| Compound | Space group | Case | Functional | Result | experimental value |
|---|---|---|---|---|---|
| KScO2 | R-3m | - | DFT-r2SCAN | electron effective mass 0.83 m₀ | - |
| D022 zirconium trialuminide | I4/mmm | - | DFT-r2SCAN | r2SCAN square-wire resistivity ρ (w = 8 nm, T = 300 K) 28.5 μΩ·cm | - |
| SrLa4Ti4O15 (0001) surface | P-3c1 | - | DFT-r2SCAN | surface energy per unit area 0.91 J/m2 | - |
| NaLiGa2Te4 | C2 | - | r2SCAN+rVV10 | Brillouin figure (n⁷p²/ρv)_max 468.2 10⁻⁹ m² s/kg; pressure derivative of the average refractive index (dn/dP) 12.33 10⁻³ per GPa; largest stress-optical coefficient 125.8 per TPa; maximum acousto-optical figure of merit n⁶p²/(ρv³) for longitudinal sound waves 28.69 10⁻¹⁵ s³/kg | - |
| rocksalt titanium(III) nitride | Fm-3m | - | isotropic Eliashberg theory in PBEsol | isotropic Migdal–Eliashberg critical temperature 8.6 K | superconducting temperature 5.49 K |
| LaAgGeS4 | Ama2 | - | r2SCAN+rVV10 | magnetization M 0.00 Bohr magnetons per atom | - |
| Li2BeSi | R-3m | - | phonons alone in PBEsol, at 300 K | electron MFP at room temperature 16.2 nm | - |
| Heusler Cu2ZrAl | Fm-3m | - | DFT-r2SCAN | spectral width of the hyperbolic region 0.00 eV; chroma 10; lightness L* 73; a* (CIE 1976 L*a*b*) 4; b* (yellowness/blueness) 9; lowest plasma energy E_p over electric-field directions 5.47 eV | - |
| Cu2MgSiS4 | Pmn2_1 | - | r2SCAN, of the electrons alone | refractive index (RI) 2.455; optical anisotropy Δn 0.081 | - |
| CsNb9Se18 | P-3m1 | - | DFT-r2SCAN | mass density 4.17 g/cc; decomposition energy (negative if stable) 68 meV/atom; atomization energy per atom 4.72 eV per atom; total DOS at the Fermi energy 0.28 per eV per atom | - |
| sodium lanthanum disulfide | R-3m | - | DFT-r2SCAN | electronic part of the relative permittivity (ε_el) 4.75; lowest optical phonon frequency 111 cm⁻¹; top of the phonon spectrum at Γ with the LO–TO correction applied 303 cm⁻¹; in-phase vibration frequency of Na and its periodic replicas 139 cm⁻¹ | - |
| CaBe2As2 | P-3m1 | temperature: 300, grain: 50 | Boltzmann equation in PET-MAD, on a structure that the potential relaxed and DFT didn't | average phonon thermal conductivity at room temperature from Boltzmann transport with an ML potential 22.66 W/m-K; lattice thermal conductivity (LTC) along the highest-LTC direction, MLFF-based BTE, 300 K 26.96 W/m-K; lattice contribution to the thermal conductivity at room temperature, minimized over direction (Boltzmann equation, ML interatomic potential) 14.05 W/m-K; max-to-min anisotropy ratio of the phonon thermal conductivity at room temperature from BTE calculations with a machine-learned force field 1.92; average lattice thermal conductivity without isotope scattering at room temperature from the Boltzmann transport equation with a machine-learned interatomic potential 22.97 W/m-K; mean relative phonon linewidth at room temperature (BTE, machine-learning potential) 0.7 % | - |
| RbSnCl3 | P21/c | - | DFT-HSE06 | computed bandgap energy 3.56 eV | - |
| HfW2N | I4/mmm | - | DFT-r2SCAN | atomic volume 13.8 Å3/atom | - |
| Li3YBi2Se2S4 | C2/m | - | G0W0 from r2SCAN (with r2SCAN's spin-orbit coupling added) | computed G0W0+SOC direct band gap 2.23 eV; computed energy difference between the lowest direct and fundamental quasiparticle gaps (G₀W₀ including spin–orbit coupling) 0.13 eV | - |
| Cr4NbN5 | P-6m2 | - | r2SCAN, averaged at 300 K | direction-averaged hole mass 0.55 m₀ | - |
| SrAu2 | Imma | - | r2SCAN+rVV10 | α_sol (flat surface) 46 %; −Re(ε)/Im(ε) at a wavelength of 633 nm 0.00; optical reflectivity at a wavelength of 633 nm 42 %; visible light transmittance of a film 10 nm thick 33 %; reflectance difference between polarizations at 633 nm 29 points | - |
| BaRh4Sn6 | P-6m2 | - | r2SCAN, from the optical spectrum | Drude plasma frequency 3.50 eV | - |
| PdAlSi | F-43m | - | DFT-PBEsol | mass density 5.57 g/cc; total DOS at the Fermi energy 0.33 per eV per atom | - |
| Zn3Ga2Al | P6_3/mmc | - | DFT-r2SCAN | E_form 0.08 eV per atom | - |
| rubidium silicofluoride | Fm-3m | - | r2SCAN+rVV10 | E_form -3.46 eV per atom | formation enthalpy -678.4 kcal/mol (298 K) |
| CsPd2Se3 | R-3m | - | DFT-HSE06 | computed bandgap energy 1.32 eV | - |
| ThTe2Br2 | P-1 | - | r2SCAN+D4 | mass density 5.78 g/cc | - |
| ThBi4Te | P4/nmm | - | vdW-DF-cx | computed bandgap energy 0.00 eV | - |